First-principles data

Formula; Space group; Case; measured; Functional; Result
NdRu2B2; Fddd, No. 70; -; -; r2SCAN; energy of formation -0.59 eV per atom
Ac2Ge2O7; Cmc21, No. 36; temperature: 300; -; Boltzmann equation in r²SCAN; "mean lattice thermal conductivity in r2SCAN at 300 K 1.7 W/(m K); lattice thermal conductivity in its worst direction at 300 K by the Boltzmann equation in r2SCAN 1.30 W/(m K); ratio of the best direction's lattice thermal conductivity to the worst's at 300 K by the Boltzmann equation in r2SCAN 1.73; mean width of the phonons, as a share of their frequency, in r2SCAN at 300 K 6.4 %; share of the lattice thermal conductivity that is tunnelling between modes at 300 K by the Boltzmann equation in r2SCAN 40 %"
Sn(OH)Cl; C2/m; -; -; the Bethe-Salpeter equation for an X-ray absorption spectrum (on r²SCAN's bands); cross-section at the first peak of the O K edge by the Bethe-Salpeter equation 2.917 Mb
Na2LiI3Br2; C2/m, No. 12; -; -; r²SCAN+rVV10; net moment 0.00 μB per atom
Li2FeIO6; R-3, No. 148; -; -; PET-OMat, Reuss's bound at 300 K, on a structure that the potential relaxed and DFT didn't; Reuss bulk modulus at 300 K by a learned potential 109.8 GPa
AuNbO2Br4; I4/m, No. 87; -; -; r²SCAN+rVV10; energy of formation -0.87 eV per atom
Hg2InNbF6; P-31m, No. 162; -; -; r²SCAN+rVV10, from the optical spectrum; plasma energy of the free electrons 4.22 eV
cobaltic fluoride (CoF3); R-3c, No. 167; -; ordered moment = 4.4 μB (for Co, 4.2 K); r2SCAN; "largest atomic moment 3.01 μB; magnetisation 0.00 T"